Simulation summary

With optB88-vdW//rev-vdW-DF2, we obtain for the Sc/Si-terminated ScSi(010) surface with a layer of adsorbed CH₃O (lattice parameters c < a < b) (slab area 1.16 × 10⁻¹⁴ cm² per cell) (remark: not checked against measurements; the surface itself rearranges; the program warned about an electronic state; may be far too high, as forms that rebuild the surface were set aside) a mean formation energy per adsorbate (10.3 per nm², against CH4(g), H2O(g) and H2(g)) of -0.47 eV and a mean formation energy per adsorbate (12.0 per nm², against CH4(g), H2O(g) and H2(g)) of -0.14 eV. With ωB97X-D3(BJ), we obtain for the transition state (TS) of MoF₆(g) + C₆H₅OH(g) → Mo(OC₆H₅)F₅(g) + HF(g) (singlet path; second reactant: a molecular model of a phenolic hydroxyl; surface modeled: an oxidised carbon mask, or a resist) a magnitude of the imaginary frequency of 357 cm-1 and a total Hirshfeld charge on the first reactant's atoms of -0.06 e. Calculations on a free-standing (001) film of 6 cation layers cut from tetragonal (P42/nmc) Hf0.5Zr0.5O2 (indexed on a 3.6 × 3.6 × 5.2 Å cell, Hf and Zr in alternate planes, with 3 H2O taken up on each face per 26 Å² cell) with one-shot HSE06 on r2SCAN+rVV10 orbitals and geometries (remark: not checked against measurements; the film left that phase as it relaxed, and what it became depends on the search; some molecules are loosely bound and turn easily; sensitive to the arrangement of H; the k-mesh can miss a band edge) yield an ionisation energy (mean of both faces) of 7.28 eV, an electron affinity (mean of both faces) of 1.51 eV and a theoretical band gap (counting any surface states) of 5.77 eV. Calculations on aniline adsorbed on β-Si3N4(0001) with 6.0 NH2 and 6.0 NH per nm² (coverage 0.67 per nm², intact) with CCSD(T)-corrected RPA+rSE//r2SCAN+rVV10 (remark: not checked against measurements) yield an adsorption energy (negative if bound) of -0.56 eV. With RPBE//r2SCAN+rVV10, we obtain for a rearranged form of hydroxylated hexagonal La2O3(0001), with OH, after adsorbing 5.0 HCl per nm² (1.20 nm² cell) (remark: a rebuilt layer, which a real surface needn't reach) a shift of the vacuum level from the unmodified surface (against the potential deep in the slab) of 3.02 eV. With PBE0-D3(BJ)//ωB97X-D3(BJ), we obtain for gaseous Re(OH)3⁻ (quartet, anion of: trihydroxorhenium) an electronic energy of the doublet relative to the quartet of 0.11 eV. Calculations on the gas-phase reaction Mn(hfac)2 → Mn(hfac) + hfac (hfac: hexafluoroacetylacetonato) with a collision-limit estimate on ωB97M-V//PBE0-D3(BJ) (remark: not checked against measurements) yield a log10 of an upper bound on the high-pressure rate constant in s⁻¹ (200 °C) of -31.4, a log10 of an upper bound on the high-pressure rate constant in s⁻¹ (300 °C) of -22.2 and a log10 of an upper bound on the high-pressure rate constant in s⁻¹ (400 °C) of -15.7. With r2SCAN+rVV10, we obtain for the reaction Si-CH3 + H2 → Si-H + CH4 of one molecule with one Si-CH3 bond in amorphous SiCN:H with a hydrogen content of 39 at.% (simulation cell Si₃₆N₂₂C₂₈H₅₄) (before reaction, with the molecule adjacent to one 1.86 Å bond selected for low transition-state energy, the Si under attack bound to 3 N and 1 C, the leaving C to 3 H and 1 Si at 109°, 112° and 113° from the bond) (remark: the glass is a bond-switching model) a distance from the attacked Si to the leaving C of 1.87 Å, a distance from the attacked Si to the molecule's attacking H of 4.95 Å, a distance from the molecule's attacking H to the transferred H of 0.75 Å and a distance from the leaving C to the transferred H of 3.97 Å. Calculations on gaseous MoCl5(NHMe) (name: pentachloro(methylamido)molybdenum) with binary-encounter-Bethe (BEB) theory on Hartree-Fock orbitals with an ωB97M-V threshold (remark: not checked against measurements; Hartree-Fock's electronic state may differ from DFT's) yield a total electron-impact ionization cross section at 100 eV of 23.0 Å², a total electron-impact ionization cross section at 200 eV of 18.2 Å², a total electron-impact ionization cross section at 500 eV of 10.6 Å² and a total electron-impact ionization cross section at 1000 eV of 6.41 Å². With scalar-relativistic r2SCAN, we obtain for an isolated pair of neutral Ru and Rh atoms (lowest electronic state found, spin-unrestricted) an expectation value of S² (0.7 Å apart) of 4.03, an expectation value of S² (0.8 Å apart) of 3.80, an expectation value of S² (0.9 Å apart) of 3.80, an expectation value of S² (1 Å apart) of 1.11, an expectation value of S² (1.1 Å apart) of 0.76 and an expectation value of S² (1.2 Å apart) of 0.76. Calculations on the surface reaction CH₃OH_ads → CH₃_ads + OH_ads at the Al/Sc-terminated (111) surface of Al₃Sc with harmonic transition-state theory on rev-vdW-DF2 (remark: this method missed its lab check on barriers) yield a log10 of the forward rate constant in s⁻¹ (200 °C) of 2.4, a log10 of the forward rate constant in s⁻¹ (300 °C) of 4.3, a log10 of the forward rate constant in s⁻¹ (400 °C) of 5.6, a log10 of the backward rate constant in s⁻¹ (300 °C, per site at unit coverages) of -8.7 and a log10 of the reaction probability per collision from the gas (300 °C) of -4.0. Calculations on a 2-atom Rh cluster on bare bixbyite In2O3(111) (lowest-energy motif found, surface reactions not excluded) with rev-vdW-DF2 (remark: the same calculation in r2SCAN+rVV10 missed its lab check; it reacts with the surface, and a lower structure may well be missing) yield a binding energy per atom against isolated adatoms (positive if bound) of 0.79 eV, an energy per atom relative to the bulk metal of 2.08 eV and a binding energy per atom against free atoms (positive if bound) of 4.03 eV. Calculations on a Zn atom (neighbours O at 1.91, 1.98, 1.98 and 1.99 Å; nearest metal In at 2.86 Å) in amorphous In-Ga-Zn oxide (In:Ga:Zn = 5:1:3) (defect-free, quenched sample 1) with r2SCAN ΔSCF (remark: not checked against measurements; a learned potential made the glass) yield a core-level Zn 2p binding-energy shift (relative to its element's mean in the defect-free film) of -0.39 eV. With ωB97M-V/SMD//B3LYP-D4, we obtain for the aqueous-phase oxidation of Ga(OH)₂(H₂O)-AsH₂ (a model cluster for GaAs) with H₂O₂ at the Ga-As bond (4 more waters included explicitly, 1 mol dm⁻³ etchant, oxidation proceeds stepwise) (remark: this method missed its lab check; probably too high, as this functional overestimates saddles with a long O-O bond; the metal has fewer neighbors than in many solids, so may react far more easily than its film; the metal may hold too few waters; ωB97M-V's barriers on metals are below measured ones) a Gibbs energy barrier at 25 °C (largest rise from the reactants or any minimum reached first) of 109.5 kJ/mol and a log10 of the Eyring rate per bond in s⁻¹ (25 °C, 1 mol/L of etchant) of -6.4. With RPBE on rescaled rev-vdW-DF2 geometries, we obtain for substitutional I at a site 2.1 Å below the Ru(0001) surface (remark: the same calculation in rev-vdW-DF2 missed its lab check on pure metals) a substitution energy (I taken from gaseous HI minus ½ H2, Ru returned to solid Ru) of 4.25 eV and a segregation energy (from the like site 4.2 Å deep, negative if this site is favored) of 0.07 eV. With harmonic transition-state theory on RPBE//rev-vdW-DF2, we obtain for the reaction Rh(acac)(CO)2* + O* → Rh(acac)(CO)* + CO2* on Rh(111) precovered with 7.6 O per nm² (1.57 nm² cell, acac: acetylacetonate) (remark: the layer rearranges into a higher form than its reference, and a lower one may exist; the search may have missed a lower arrangement of the layer; the barrier may be too low, as DFT didn't follow the whole path; DFT didn't follow the whole path; may be too fast, as any rise to the separated fragments isn't counted) a log10 of the forward rate constant in s⁻¹ (200 °C, per site at unit coverages) of 1.6, a log10 of the forward rate constant in s⁻¹ (300 °C, per site at unit coverages) of 3.6 and a log10 of the forward rate constant in s⁻¹ (400 °C, per site at unit coverages) of 5.1. With r2SCAN with HSE06 band edges, we obtain for the point defect Si(N) in ordered Sc₀.₁₂₅Al₀.₈₇₅N (Cm) (ordered alloy, substitution at a 2a site surrounded by 4 aluminum atoms on average 1.94 Å away, grown to best favour this substitution, with silicon and nitrogen chemical potentials of 0 and -2.61 eV referenced to the pure elements) (remark: the host itself is unstable; the chemical potentials are unsure; an unsure finite-size correction; not checked against measurements) a formation energy with Fermi level at valence band top (charge +7) of -3.75 eV, a formation energy with Fermi level at valence band top (charge +6) of -3.66 eV, a formation energy with Fermi level at valence band top (charge +4) of -2.17 eV and a formation energy with Fermi level at valence band top (charge +3) of -0.68 eV. With HSE06-D3//r2SCAN+rVV10, we obtain for InMe3 adsorbed on dried amorphous SiO2, with strained, exposed Si and 1.4 free OH per nm² (associative (non-dissociative) adsorption at 0.69 nm⁻²) (remark: the same calculation in r2SCAN+rVV10 missed its lab check; one small patch, and a learned potential made the glass; the surface is metastable, as it has a lower form; at best metastable, as a reacted form is lower in r2SCAN+rVV10) an adsorption energy (negative if bound) of -0.90 eV. Calculations on the gas-phase dissociative ionization e⁻ + TiCp2Cl → TiCpCl + Cp⁺ + 2 e⁻ with PBE0-D3(BJ)//ωB97X-D3(BJ) (remark: not checked against measurements) yield a thermochemical threshold energy at 0 K of 11.82 eV. Calculations on GaN:Si (P63mc, [Si] = 1.2×10²¹ cm⁻³, 2.78% of Ga sites) (periodic dopants in charge state q = 0, undoped lattice parameters from r2SCAN, w/o SOC) with LAK on r2SCAN geometries (remark: the same calculation in HSE06 missed its lab check) yield a rise of the absorption edge (undoped host with as many electrons in rigid bands) of 1.488 eV, an optical effective mass (undoped host with as many electrons in rigid bands) of 0.460 m_e and a unscreened plasma energy (undoped host with as many electrons in rigid bands) of 1.91 eV. With r2SCAN + transition-state theory with a kT/h prefactor, we obtain for a near-interface oxygen vacancy in the Al₂O₃/Ga-terminated GaAs(001) stack (0.1 Å into the amorphous Al2O3 from interface 1, the upper cation-terminated (001) face of GaAs against Al2O3, total charge +1, reaction: H in the O vacancy → the vacancy + H on a nearby anion) (remark: one path at one site in one model; the products have a lower arrangement; not checked against measurements) a log10 of the zero-point-corrected reverse rate per second (at 125 °C) of 10.0 and a log10 of the zero-point-corrected reverse rate per second (at 400 °C) of 11.4. With r2SCAN+rVV10 on rescaled rev-vdW-DF2 geometries, we obtain for F in place of one Al atom 2.3 Å below the Al-terminated θ-CuAl2(001) surface (F relaxes off the site) (remark: the same calculation in rev-vdW-DF2 missed its lab check on pure metals) a substitution energy (F taken from gaseous HF minus ½ H2, Al returned to solid Al) of 0.23 eV and a segregation energy (from the like site 4.7 Å deep, negative if this site is favored) of 0.00 eV. With r2SCAN + SOC, we obtain for SnMo₆Se₈ Chevrel phase (r2SCAN-relaxed structure) a ballistic conductance per area (across the (0001) plane) of 0.131 ×10¹⁵ S/m², a ballistic conductance per area (across the (10-10) plane) of 0.104 ×10¹⁵ S/m², a ballistic conductance per area (across the (11-20) plane) of 0.103 ×10¹⁵ S/m² and a ballistic conductance per area (across the (10-11) plane) of 0.116 ×10¹⁵ S/m². Calculations on the reaction N-AlMe(OiPr)* + NH3 → N-Al(NH2)(OiPr)* + CH4 (co-reactant's ligand exchange; following N-H* + AlMe2(OiPr) → N-AlMe(OiPr)* + CH4; the grafted Al is bonded to one N and one NH2 of the surface) on NH₂- and H-covered AlN(101̄0), each outermost Al bearing one NH₂ and each outermost N one H (slab model with a 0.93 nm² lateral cell) with transition-state theory on r2SCAN+rVV10 (remark: this method missed its lab check on barriers; a lower path may exist) yield a log10 of the rate of crossing the barrier in s⁻¹ (from the gas at 1 Torr, per free site, 100 °C) of -19.3, a log10 of the rate of crossing the barrier in s⁻¹ (from the gas at 1 Torr, per free site, 200 °C) of -14.5, a log10 of the rate of crossing the barrier in s⁻¹ (from the gas at 1 Torr, per free site, 300 °C) of -11.3, a log10 of the rate of crossing the barrier in s⁻¹ (from the gas at 1 Torr, per free site, 400 °C) of -9.1, a log10 of the rate constant of crossing the barrier in s⁻¹ (from the adsorbed state, 100 °C) of -14.3 and a log10 of the rate constant of crossing the barrier in s⁻¹ (from the adsorbed state, 200 °C) of -8.5.